tetragonal HfTeF₂ in No. 123, (001) biaxial strain, ε = +2% by RPBE (remark: without LO-TO splitting) -> maximum zone-center phonon frequency (no LO-TO splitting) 288 1/cm
rhombohedral Sr₃Bi₂O₈ in No. 166 by PET-MAD-S 1.6 (machine-learned potential) (remark: without LO-TO splitting) -> maximum zone-center phonon frequency (no LO-TO splitting) 720 1/cm